Simulation summary

DFT-PBEsol predicts that ordered Ba0.75Ca0.25Si2 [R32] has an isotropic aggregate V_S of 2.910 km s⁻¹ and a Debye temperature Θ_D from the average sound velocity of 335.4 K.

PET-MAD-S 1.6 (machine-learned potential) gives ordered Zn0.5Cd0.5S0.25Te0.75 [C2] an isotropic aggregate V_S of 1.864 km s⁻¹ and a Debye temperature Θ_D from the average sound velocity of 202.1 K.

PBE0-1/3 predicts that ordered Mg0.5CdZn0.5SO [Pm] has an isotropic aggregate V_S of 2.226 km s⁻¹ and a Debye temperature Θ_D from the average sound velocity of 285.9 K.

DFT-r2SCAN predicts that Pb3BeS4 [C2/m] has an isotropic aggregate V_S of 1.666 km s⁻¹ and a Debye temperature Θ_D from the average sound velocity of 185.6 K.

PET-MAD-S 1.6 (machine-learned potential) gives Ag2In2Zr2Te3Se3 [Pm] an isotropic aggregate V_S of 1.508 km s⁻¹ and a Debye temperature Θ_D from the average sound velocity of 164.9 K.

Stillinger-Weber (force field) gives Zn2Hg2SSe2Te [Pmm2] an isotropic aggregate V_S of 1.900 km s⁻¹ and a Debye temperature Θ_D from the average sound velocity of 214.4 K.

PET-OMAD-S (machine-learned potential) gives Sn3SiGe [R3m] an isotropic aggregate V_S of 2.076 km s⁻¹ and a Debye temperature Θ_D from the average sound velocity of 224.6 K.

DFT-PBEsol gives Zn5MgTe2Se4 [Cm] an isotropic aggregate V_S of 2.075 km s⁻¹ and a Debye temperature Θ_D from the average sound velocity of 237.3 K.

MACE-MPA-0 (machine-learned potential) gives Sn2TaSb3O12 [P1] an isotropic aggregate V_S of 2.936 km s⁻¹ and a Debye temperature Θ_D from the average sound velocity of 406.2 K.

PET-MAD-S 1.6 (machine-learned potential) predicts that RbCdIrIBr3Cl2 [P1] has an isotropic aggregate V_S of 1.193 km s⁻¹ and a Debye temperature Θ_D from the average sound velocity of 123.0 K.

DFT-HSE06 gives VNbSiGe [Pmm2] an isotropic aggregate V_S of 3.186 km s⁻¹ and a Debye temperature Θ_D from the average sound velocity of 431.6 K.

MACE-MPA-0 (machine-learned potential) predicts that Ba3SiSe2S2O [Cm] has an isotropic aggregate V_S of 1.910 km s⁻¹ and a Debye temperature Θ_D from the average sound velocity of 204.9 K.

DFT-HSE06 gives Ga3Al2N3O3 [Pmm2] an isotropic aggregate V_S of 3.595 km s⁻¹ and a Debye temperature Θ_D from the average sound velocity of 523.1 K.

PET-MAD-S 1.6 (machine-learned potential) gives K3BrCl2F6 [C2/m] an isotropic aggregate V_S of 1.375 km s⁻¹ and a Debye temperature Θ_D from the average sound velocity of 164.9 K.

DFT-PBEsol gives Pb3ZnMg2Se3Te3 [P31m] an isotropic aggregate V_S of 1.513 km s⁻¹ and a Debye temperature Θ_D from the average sound velocity of 162.7 K.

PET-OMat-S+D3(BJ) (machine-learned potential) gives CdIn2GeSb3As [Cm] an isotropic aggregate V_S of 1.876 km s⁻¹ and a Debye temperature Θ_D from the average sound velocity of 197.6 K.